RPBE adsorption energies and vibrations in a desorption rate by detailed balance run on Pt3Sn/Ru/Pt(111) at −2% strain, 150 °C finished: desorption temperature (Td) = 189 K